{"formula": "monoclinic HfO2", "case": "Cu_Hf center, μ_tot(q = 0) = 1 μB, μ_tot(q = -1) = 2 μB, q = -1 in a metastable atomic configuration", "xc": "DD-r²SCAN", "remark": "the same atoms are lower as another defect; such values missed their lab check", "emission width at 0 K (electron capture at charge 0) [eV]": 0.58}
{"formula": "4H-SiC", "sg": "P63mc", "case": "Be on C's site, on the quasi-cubic site of C, net spin 3 μB at charge +1 and 2 μB at charge 0", "xc": "DD-r²SCAN", "remark": "one charge is never the lowest (negative U); the same atoms are lower as another defect; the spin is unsure; such values missed their lab check", "emission width at 0 K (electron capture at charge +1) [eV]": 0.39, "emission width at 0 K (hole capture at charge 0) [eV]": 0.40}